formula	system	functional	remark	result
gaseous MnCp(CO)2(NCMe)	name: (acetonitrile)dicarbonyl(cyclopentadienyl)manganese	PBE0-D3(BJ)//ωB97X-D3(BJ)	not checked against measurements	IE_v 6.36 eV; vertical photodetachment energy of the anion (loosely associated fragments) 2.11 eV
gaseous TaF5(AsH3)	name: (arsine)pentafluorotantalum	CCSD(T)//ωB97X-D3(BJ)	not checked against measurements	IE_v 11.82 eV; adiabatic ionization potential (cation consists of loosely bound fragments) 9.66 eV; vertical electron affinity (VEA) 0.08 eV; EA (adiabatic) 0.83 eV; vertical photodetachment energy of the anion 1.61 eV